Computed values

TaTi3Si3Ge in No. 25 | DFT-PBE | density of states within about 0.2 eV of the Fermi energy 0.601 states/eV per atom